Calculations on hexagonal tungsten carbide [P-6m2] (WC-type, uniaxial strain perpendicular to (10-10), lateral lattice parameters fixed) with DFT-r2SCAN yield a strain energy (at 1.2% tensile strain) of 3.4 meV/atom, a strain energy (at 3% tensile strain) of 20.4 meV/atom, a strain energy (at 6% tensile strain) of 77.2 meV/atom, a strain energy (at 9% tensile strain) of 163.6 meV/atom, a strain energy (at 12% tensile strain) of 273.9 meV/atom and a strain energy (at 15% tensile strain) of 401.9 meV/atom.

Calculations on tetragonal zirconium trialuminide [I4/mmm] (D0₂₃ type, shear strain on (001) along [010], other five stress components kept at zero) with DFT-r2SCAN yield a strain energy (at 1.4% shear strain) of 1.0 meV/atom, a strain energy (at 3.5% shear strain) of 6.1 meV/atom, a strain energy (at 7% shear strain) of 24.0 meV/atom, a strain energy (at 10.5% shear strain) of 52.8 meV/atom, a strain energy (at 14% shear strain) of 90.2 meV/atom and a strain energy (at 17.5% shear strain) of 133.8 meV/atom.

With DFT-r2SCAN, we obtain for tetragonal BTO [P4mm] (tetragonal perovskite phase, [101] shear on (010), remaining stresses relaxed to zero) (remark: in r2SCAN the structure is unstable, or nearly so, even before it's strained) a strain energy (at 1.4% shear strain) of -1.2 meV/atom.

With DFT-r2SCAN, we obtain for cubic beryllium selenide [F-43m] (fully relaxed (111)[-1-12] shear deformation) a strain energy (at 21% shear strain) of 128.2 meV/atom, a strain energy (at 24.5% shear strain) of 175.2 meV/atom, a strain energy (at 28% shear strain) of 227.7 meV/atom, a strain energy (at 29.8% shear strain) of 255.0 meV/atom, a strain energy (at 30.6% shear strain) of 268.5 meV/atom and a strain energy (at 31.5% shear strain) of 280.7 meV/atom.

Calculations on cubic ruthenium [Fm-3m] (under [110] uniaxial compressive stress) with DFT-r2SCAN (remark: past the first instability in r2SCAN) yield a strain energy (at 16% compressive strain) of 850.1 meV/atom.

With DFT-r2SCAN, we obtain for Rh [Fm-3m] (in shear on (110) along [1-10], other stresses relaxed) (remark: run without spin, though a magnetic state lies lower at the highest stress; past the first instability in r2SCAN) a strain energy (at 17.5% shear strain) of 150.2 meV/atom, a strain energy (at 21% shear strain) of 207.3 meV/atom, a strain energy (at 22.5% shear strain) of 232.5 meV/atom, a strain energy (at 24.5% shear strain) of 267.3 meV/atom and a strain energy (at 28% shear strain) of 325.3 meV/atom.

Calculations on an ordered alloy with Ga on 1 of 16 Cu sites in Cu [Fm-3m] (neutral Cu15Ga cell of symmetry Im-3m, in tension along [110], other stresses relaxed) with DFT-r2SCAN yield a strain energy (at 8.1% tensile strain) of 20.2 meV/atom, a strain energy (at 8.8% tensile strain) of 22.2 meV/atom and a strain energy (at 10% tensile strain) of 26.0 meV/atom.

Calculations on ZnTe [F-43m] (in shear on (111) along [1-10], other stresses relaxed) with DFT-r2SCAN yield a strain energy (at 21% shear strain) of 71.2 meV/atom, a strain energy (at 24.5% shear strain) of 93.9 meV/atom, a strain energy (at 28% shear strain) of 118.4 meV/atom, a strain energy (at 31.5% shear strain) of 144.3 meV/atom, a strain energy (at 35% shear strain) of 171.2 meV/atom and a strain energy (at 38.5% shear strain) of 198.6 meV/atom.